Computed values

SevenNet-0 (machine-learned potential) predicts that a neutral vacant O site (site 1 of 3) in Ba₂Zr₃O₈ [No. 12] (26-atom cell, μi = μi(pure element)) has a formation energy of 6.2 eV.
MS-PBEl gives a neutral Se-on-Te antisite (site 2 of 4) in In₆GaTe₄Se₃ [No. 8] (42-atom cell, μi = μi(pure element)) (remark: doubtful: it includes the strain energy of another functional's geometry) a formation energy of -0.1 eV.
r²SCAN predicts that a neutral vacant Mn site in YMnPt₆ [No. 123] (32-atom cell, μi = μi(pure element)) (remark: doubtful: it includes the strain energy of another functional's geometry) has a formation energy of 2.5 eV.
r²SCAN gives a neutral vacant W site (site 2 of 3) in Ta₂NbW₃C₆ [No. 8] (24-atom cell, μi = μi(pure element)) a formation energy of 4.8 eV.
r²SCAN predicts that a neutral S-on-Te antisite (site 4 of 6) in ordered CdS₀.₁₂₅Se₀.₁₂₅Te₀.₇₅ [No. 160] (48-atom cell, μi = μi(pure element)) has a formation energy of -0.4 eV.
r²SCAN predicts that neutral interstitial Cd in Cd₃Hg₃S₅Te [No. 156] (36-atom cell, μi = μi(pure element)) has a formation energy of 0.6 eV.
r²SCAN predicts that a neutral vacant Cs site (site 1 of 2) in Cs₂SeS₂ [No. 36] (40-atom cell, μi = μi(pure element)) has a formation energy of 2.9 eV.
r²SCAN gives a neutral vacant Ir site (next to 10 Ir and 2 V) in VIr₈ [No. 139] (27-atom host supercell, V-rich regime) a formation energy of 2.2 eV.
r²SCAN gives a neutral vacant N site (site 1 of 3) in YScN₂ [No. 5] (36-atom cell, μi = μi(pure element)) a formation energy of 3.8 eV.
GGA-PBEsol gives a neutral vacant O site (site 1 of 4) in Hf₂TiN₂O₃ [No. 38] (48-atom cell, μi = μi(pure element)) (remark: doubtful) a formation energy of 6.3 eV.
MACE-MPA-0+D3(BJ) (machine-learned potential) predicts that a neutral Si-on-Ge antisite (site 2 of 2) in Ge3SiC4 [P-6m2] (32-atom cell, from the pure elements) has a formation energy of -2.4 eV.
rev-vdW-DF2 gives neutral interstitial Nb in NbW₂MoS₈ [No. 25] (24-atom cell, μi = μi(pure element)) (remark: doubtful: the cells may differ in a second way, such as a distortion that only some of them made, so their differences needn't come from the stated change) a formation energy of 0.1 eV.
r2SCAN+rVV10 predicts that a neutral vacant Ge site (5-fold site) in Ba₂Pt₄NiGe₃ [No. 115] (30-atom cell, μi = μi(pure element)) has a formation energy of 1.7 eV.
OFR2 predicts that neutral C at an interstitial site in Zr₄Ag [No. 139] (25-atom host supercell, Zr-rich regime) (remark: doubtful: it includes the strain energy of another functional's geometry) has a formation energy of -1.7 eV.
r2SCAN+SOC predicts that neutral interstitial In in HfZr₆In [No. 123] (32-atom cell, μi = μi(pure element)) (remark: doubtful: it includes the strain energy of another functional's geometry) has a formation energy of 2.2 eV.
r²SCAN gives a neutral Pd vacancy in MnPd2Au [P4/mmm] (32-atom cell, from the pure elements) a formation energy of 1.4 eV.